Calculated properties

formula, space group, case, method, remark, result, lab value
"SnS with 50% SnSe, doped with 10^19.6 cm⁻³ Na, grown at 650 °C with anion share 0.9", -, -, VASP (PBEsol with hybrid band edges), -, common logarithm of the number of holes per cubic centimeter 19.74; log10 of the compensating charge density in e/cm³ 15.15; log₁₀(solubility/cm⁻³) 20.39; solute supersaturation Δμ -0.315 eV, -
Na3TaTe4, P-43m, -, "the study of doping limits (r2SCAN+rVV10, against HSE06's band edges)", -, p-type Fermi level limit above Ev 0.84 eV; n-type doping limit below the conduction band minimum 0.31 eV; lower of the n-type and p-type doping limits 0.31 eV, -
BiZnO2Cl, "P21/m, #11", -, r2SCAN+rVV10, -, electron density-of-states effective mass 1.66 m_0; minimum directional electron effective mass 0.66 m_0; largest principal value of the conduction-band effective mass tensor 2.29 m_0; vertical energy gap from the conduction band edge to the next band up 0.63 eV; hole DOS mass 3.82 m_0; minimum eigenvalue of the hole effective-mass tensor 0.96 m_0, -
Pd2B, "Pnnm, #58", (010) surface, r2SCAN+rVV10, -, surface energy γ 2.04 J/m2, -
Cs2In3Br9, "P-3m1, #164", -, HSE06, -, calculated minimum direct band gap 2.05 eV, -
"CuAlS2:Mg ([Mg] = 10^15 cm⁻³, growth temperature 800 °C, anion share 1, Cu share 0.86)", -, -, VASP (PBEsol with hybrid band edges), -, log10 of the compensating charge density in e/cm³ 18.31; solute supersaturation Δμ -1.17 eV, -
"Si supercell with 1 Si removed and 2 Na and 1 H inserted (q = −1, structure 264102)", -, -, our DFT code (PBEsol), -, E − E_initial -0.64 eV, -
HoPdCu4, "F-43m, #216", -, r²SCAN, 4f levels left out, calculated VBM–CBM gap 0.00 eV, -
K2Sn2S5, "C2/c, #15", -, HSE06, -, calculated minimum direct band gap 2.62 eV, -
Ba4IrPt3, "P-3m1, #164", (0001) surface, r²SCAN, -, surface energy γ 0.73 J/m2, -
Pd grown on Rh(100) at 570 K with a deposition rate of 70 ML/s, -, -, PBE barriers and bonds in kinetic Monte Carlo, -, log10(island count per cm2) 12.67; uncovered seed fraction at 1 ML 10.8 %, -
Si with 1.3×10¹⁴ cm⁻³ As at +0.315% strain, -, -, VASP (r2SCAN), -, EB 34.7 meV; r_rms 3.21 nm; carrier freezeout temperature (Tfo) 49.1 K, -
Li3IrF6, R3, -, r²SCAN, -, heat of formation -2.53 eV atom⁻¹, -
PtPbBi, F-43m, -, r2SCAN+rVV10, -, magnetization M 0.00 μB per atom, -
PdPtSi3, P63mc, -, r²SCAN, -, magnetization M 0.00 μB per atom, -
BaLa3Pr2Ni6, "P21/m, #11", -, r²SCAN, 4f moments left out, magnetization M 0.00 μB per atom, -
PtAl3, "P63/mmc, #194", -, r²SCAN, -, volume 15.8 Å³/atom, -
KCaAl6Si2, "P4/mmm, #123", (001) surface, PBE, -, surface energy γ 0.21 J/m2, -
Ta5Si3As, "P-1, #2", (100) surface, r2SCAN+rVV10, -, work function Φ 4.64 eV, -
Cs2NaRhI6, Fm-3m, -, r2SCAN+rVV10, -, heat of formation -1.11 eV atom⁻¹, -
MnRhP, P-62m, -, r²SCAN, -, heat of formation -0.74 eV atom⁻¹, -
BAs doped to 10^19.6 cm⁻³ with beryllium and grown at 900 °C with the anion chemical potential a fraction 0.5 of the way from the anion-poor to the anion-rich limit, -, -, VASP (PBEsol with hybrid band edges), "in holes, at the solubility limit", log₁₀(doping limit/cm⁻³) 19.22, -
ZrSiSe, P4/nmm, -, r²SCAN, -, density ρ 5.84 g/cc; signed distance to the hull of all other phases (positive above) -87 meV/atom; cohesive energy of the solid 5.50 eV atom⁻¹; Fermi-level density of states 0.08 per eV per atom, "density 5.98 g/cm³ (tetragonal, X-ray density)"
KZrS2, "R-3m, #166", -, PBE, -, heat of formation -1.53 eV atom⁻¹, -